Simulation summary

Formula; Case; Functional; Remark; out-of-plane IR intensity per cell [km/mol]
α-cristobalite SiO2(101) with a single-silanol density of 4.9 nm⁻²; "band of the symmetric Hf-N stretch of N bonded to two C and Hf (mixed with the rock of CH3 bonded to N; symmetric N-C stretch of CH3 bonded to N; one mode per cell) at the reacting site after the step Zn-O-H* + Hf(NMe2)4 → Zn-O-Hf(NMe2)3* + HNMe2 (earlier: ZnMe2 binds at O-H and loses Me as CH4, then H2O replaces the grafted group's Me with OH, releasing CH4), computational cell 1.6 nm² in area"; r2SCAN+rVV10; "not checked against measurements; the product may have lower forms"; 13